r2SCAN run on interstitial oxygen in amorphous InGaZnO4, charge -2, as an oxide ion, with O bonded to Ga at 1.86 Å, Ga at 1.95 Å, Zn at 2.00 Å (remark: a learned potential made the glass) finished: highest harmonic frequency from a partial Hessian of the defect atoms only = 598 cm⁻¹, Bader charge of that O = -1.32 e
r2SCAN run on F_O defect in a-In-Zn-O (In/Zn = 1/1), charge +1, as a fluoride ion, with F bonded to Zn at 2.01 Å, In at 2.12 Å, Zn at 2.22 Å (remark: a learned potential made the glass) finished: highest harmonic frequency from a partial Hessian of the defect atoms only = 409 cm⁻¹, Bader charge of that F = -0.78 e